SrRh2B2 in Fddd, no. 70, point defect C_B, 1-in-12 replacement; r2SCAN+D3(BJ)-ATM; substitution energy 1.41 eV
fluorite-type platinum dialuminide in Fm-3m, no. 225, point defect As_Pt, 1-in-16 replacement; r2SCAN+SOC (remark: doubtful); substitution energy 1.39 eV
RhNiP in P31m, no. 157, point defect S_P (3-fold site), 1-in-9 replacement; r2SCAN+SOC (remark: doubtful: it includes the strain energy of another functional's geometry); substitution energy 1.02 eV
Ca2AgTeO6 in P1, no. 1, point defect S_O (site 4 of 6), 1-in-18 replacement; r²SCAN (remark: doubtful: it includes the strain energy of another functional's geometry); substitution energy 2.45 eV
Mg14CuBi in P-6m2, no. 187, point defect Li_Mg (next to 12 Mg), 1-in-28 replacement; r²SCAN; substitution energy -0.19 eV
3R-silver indium oxide, point defect Se_In, 1-in-7 replacement; HSE (remark: doubtful: it includes the strain energy of another functional's geometry); substitution energy 4.95 eV
Zr3Nb3C2N4 in P4mm, Pb substituting for Nb (site 1 of 3), 1 in 12; SOGGA (remark: doubtful: it includes the strain energy of another functional's geometry); substitution energy 5.91 eV
ScRh6As4 in P-6m2, no. 187, point defect Sb_As (9-fold site), 1-in-12 replacement; PET-OMat-S (machine-learned potential); substitution energy 0.42 eV
NbMnPd14 in P4/mmm, no. 123, point defect Ag_Pd (site 1 of 5), 1-in-28 replacement; GGA-PBEsol; substitution energy 0.02 eV
Sc4BiSb2 in I-42d, no. 122, point defect Cd_Sb, 1-in-8 replacement; optB88-vdW (remark: doubtful: it includes the strain energy of another functional's geometry); substitution energy 1.82 eV
YGa2Sb in P4/mmm, no. 123, point defect As_Sb, 1-in-8 replacement; r²SCAN; substitution energy -0.17 eV
Ga6AlAs7 in I-4m2, no. 119, point defect P_As (site 4 of 4), 1-in-14 replacement; r2SCAN+SOC (remark: doubtful: it includes the strain energy of another functional's geometry); substitution energy -0.14 eV